the gas-phase dissociation As(OH)3 → As(OH)2 + OH was studied in B2GP-PLYP-D3(BJ)//ωB97X-D3(BJ) (remark: not checked against measurements), where its bond dissociation energy D_0 equals 3.87 eV.

the loss of one Cr atom from Cr(OH) to give OH in the gas phase was studied in CCSD(T)//ωB97X-D3(BJ) (remark: not checked against measurements), where its bond dissociation energy D_0 equals 3.76 eV.